crystal, symmetry, case, theory, remark, result
"surface-bound Hf(N(CH3)2)4 on HfN (100), Hf/N-terminated", -, -, rev-vdW-DF2, the program warned about an electronic state, closest Hf(ads)–N(surf) contact 2.38 angstrom; shortest Hf(adsorbate)–Hf(surface) bond length 3.10 angstrom; closest N(ads)–Hf(surf) contact 2.33 angstrom; longest Hf–N bond in the adsorbed species 2.26 angstrom; longest C–N bond in the adsorbed species 1.48 angstrom
gas-phase ion-pair formation e⁻ + NtBu → tBu⁻ + N⁺ + e⁻, -, parent molecule: tert-butylnitrene, r2SCAN-D4//ωB97X-D3(BJ), not checked against measurements, thermochemical threshold Eth(0 K) 17.98 eV
"Pca2₁ ZrO2 with 12.5% La on cation sites, compensated by vacancies on 3.12% of O sites", -, "(111) film, εxx = εyy = 0%, single SQS cell (Zr28La4O62)", r2SCAN+rVV10, the polar phase is strongly distorted, average Z*_Born(La) 4.25 e; average Z*_Born(Zr) 5.34 e; average Z*_Born(O) -2.69 e
V_O in a-In-Ga-Zn-O (In:Ga:Zn = 2:1:1), -, S8 (171-atom structural model), r2SCAN, a learned potential made the glass; not checked against measurements, "migration energy for long-range transport measured from the global-minimum site, charge state +2 1.61 eV"
an isolated pair of neutral Fe and Ru atoms, -, "lowest electronic state found, spin-unrestricted", scalar-relativistic LDA, unlike r2SCAN's, 2M_S at R = 1.1 Å 0.00; 2M_S at R = 1.5 Å 0.00; 2M_S at R = 2 Å 4
amorphous 2:3:1 indium-gallium-zinc oxide, -, "O atom (bonded to 2 Ga and 1 Zn at 1.87 to 1.99 Å), quenched structure 2, no defects", HSE06 on r2SCAN geometries, such values missed their lab check; a learned potential made the glass, ¹⁷O NMR quadrupolar coupling parameter C_Q -2.71 MHz
dissociation step *CNH → *NH + *C on the (110) facet of W, -, -, rev-vdW-DF2, this method missed its lab check, activation energy (Ea) relative to the adsorbed reactant state 0.92 eV
clean Ru(0001) compared with amorphous Ta2O5 with an OH density of 4.7 nm⁻², -, "initial uptake of tricarbonyl(trimethylenemethane)ruthenium after the inhibitor aniline (100 Pa; a layer with a one-molecule gap in each cell wherever it stays), p_precursor = 10 Pa", transition-state theory on optB88-vdW//r2SCAN+rVV10 (no better than guessing on published processes), "r2SCAN+rVV10 missed its lab check on sticking probabilities; first steps on ideal surfaces, not a film's selectivity; one patch of a glass that a learned potential made; the limits are for a further step that takes 1 s or no time; the slab has a lower form; this approach missed its lab check on selectivity; uptake on Ru(0001) may be too high; uptake on Ta2O5 may be too low", "lower bound on log10 of the ratio of uptake rates, Ru(0001) to Ta2O5, at 150 °C 5.2; lower bound on log10 of the ratio of uptake rates, Ru(0001) to Ta2O5, at 250 °C 9.5; lower bound on log10 of the ratio of uptake rates, Ru(0001) to Ta2O5, at 350 °C 8.8; upper limit of log10 of the uptake rate on Ru(0001) over that on Ta2O5 at 150 °C 7.1; upper limit of log10 of the uptake rate on Ru(0001) over that on Ta2O5 at 250 °C 12.2; upper limit of log10 of the uptake rate on Ru(0001) over that on Ta2O5 at 350 °C 13.2"
SiI3OC(CH3)(CHC(CH3)(O))(a) → acac(a) + SiI3(a) on NiSi (111) with Ni/Si termination, -, acac: acetylacetonate, r2SCAN+rVV10//rev-vdW-DF2, "not checked against measurements; a lower, chelated state may have been missed", "energy change of the surface reaction, each species adsorbed on its own -1.22 eV"
gaseous CoMe(CO)3, -, name: tricarbonyl(methyl)cobalt, ωB97M-V//ωB97X-D3(BJ), a ground state's spin is unsure, ΔE_elec(triplet − singlet) 0.02 eV
Ru on Ta's site in amorphous Ir45Ta55, -, mean over sites, RPBE on r2SCAN geometries, not checked against measurements; a learned potential made the glass; only 2 sites gave a value, substitutional energy with respect to bulk ruthenium and bulk tantalum -0.19 eV
the gas-phase dissociative ionization e⁻ + GeBrI2 → GeI2 + Br⁺ + 2 e⁻, -, -, CCSD(T)//ωB97X-D3(BJ), not checked against measurements, thermochemical threshold Eth(0 K) 13.28 eV
diamond cubic Si, "Fd-3m, #227", substitutional gadolinium impurity (Gd_Si), r2SCAN with HSE06 band edges, "not converged with the cell's size; a charge may not be stable; unreliable, as a larger cell changes the relaxation energy greatly; this method missed its lab check on levels", mean phonon energy ħω for hole capture at q = -1 25 meV
aluminum interstitial in amorphous Al2SiO5, -, "charge state +1, averaged over the lowest-energy site in each cell", r2SCAN, a learned potential made the glass, Bader partial charge of aluminum 2.59 e; net magnetic moment (spin) 0 μ_B
the fourth transition state in the aqueous cleavage of the Si-N bond of Si(OH)F2-NHSiH3 (a cluster model of silicon nitride) by F⁻, -, "3 further explicit waters, etchant at 1 mol/L, associative path; at this point: Si-N breaks", B3LYP-D4/C-PCM, -, Si-N bond distance (bond to the leaving group) 2.771 angstrom; magnitude of the imaginary vibrational frequency 93 cm-1
cubic OsSi, "Pm-3m, #221", silicon vacancy defect (Vac_Si), PBEsol + dilute-defect thermodynamics, not checked against measurements; may not be converged with the cell's size, effective defect formation energy in the stoichiometric compound at low temperature 1.15 eV
amorphous 3:1:2 indium-gallium-zinc oxide, -, "O vacancy (charge +1; the missing O was bonded to 4 In; nearest metals In at 1.9 Å, In at 2.2 Å, In at 2.3 Å, In at 2.4 Å and Ga at 3.4 Å)", r2SCAN, not checked against measurements; a learned potential made the glass; it may ionize in a larger cell, "overall ESR hyperfine broadening from In, Ga and H nuclei (standard deviation σ) 273.9 mT; overall ESR hyperfine broadening from In, Ga and H nuclei (standard deviation σ, single dominant nucleus excluded) 38.4 mT; effective fraction of the ~170-atom cell over which the spin is delocalised (participation ratio) 0.054"
the reaction Ru(C2H5)Cp(CO)2(g) → Ru(s) + 11/2 C(s) + CO2(g) + 5/2 CH4(g), -, -, r2SCAN+rVV10//rev-vdW-DF2, "this method missed its lab check, putting depositions too far uphill", "ZPE-uncorrected reaction energy (electronic energies only) -3.84 eV; ΔrG at 200 °C, pi = 1 bar for every gas -5.20 eV; ΔrG at 300 °C, pi = 1 bar for every gas -5.46 eV; ΔrG at 400 °C, pi = 1 bar for every gas -5.70 eV"
cubic GaAs, "F-43m, #216", "APB on (110), with an in-plane translation away from the ideal structure", LDA on r2SCAN geometries, not checked against measurements, fault energy per unit area 432 mJ/m²
amorphous InGaZnO4 cooled from the melt at 3 K/ps, -, "Zn atom (bonded to 4 O; 3.71 Å from the defect) at an O vacancy (charge 0; the missing O was bonded to 3 In and 1 Zn; nearest metals In at 1.4 Å, In at 2.0 Å, In at 2.7 Å, Zn at 2.7 Å and Ga at 3.1 Å)", HSE06 on r2SCAN geometries, such values missed their lab check; a learned potential made the glass; it may ionize in a larger cell, ⁶⁷Zn quadrupolar coupling constant C_Q 17.5 MHz
ZrO2, Pca21, interstitial Mn, HSE06, a lower state may be missing; less sure for a partly filled d or f shell; the host's gap may be too narrow; this method missed its lab check, (+4/+3) charge transition level above the VBM 2.00 eV; (+4/+3) charge transition level below the CBM 3.53 eV; (+3/+2) charge transition level above the VBM 2.56 eV; (+3/+2) charge transition level below the CBM 2.97 eV; (+2/+1) charge transition level above the VBM 3.79 eV; (+2/+1) charge transition level below the CBM 1.73 eV
α-cristobalite SiO2(101) with 4.9 single Si-OH groups per nm², -, "etch step (*CH2)2(*O)SiF + HF(g) + H2O(g) → (*CH2)(*O)SiF2 + *CH3 + H2O(g) (HF breaking the Si-C back bond, with H2O as the proton's relay; CH2 in place of two of the site's O neighbours), 1.63 nm² slab cell", r2SCAN+rVV10, this method missed its lab check on barriers, "forward activation barrier starting from the adsorbed reactant 2.09 eV; relative energy of the transition state, with the separated reactants as zero 0.73 eV; backward barrier from the adsorbed product state 2.36 eV"
one K atom on free-standing pristine monolayer 1H-MoTe2, -, -, RPBE on r2SCAN+rVV10 geometries, the same calculation in r2SCAN+rVV10 missed its lab check, "binding energy at the most stable site, relative to the free atom (positive = bound) 0.82 eV; ΔETS for atom permeation, referenced to the gas-phase atom 4.77 eV"
gaseous Ru(O2CH)⁺, -, "triplet, cation of: (formato)ruthenium", ωB97X-D3(BJ), -, distance between the central Ru atom and a coordinating O atom 1.977 angstrom; bond angle ∠(O–Ru–O) 65 degrees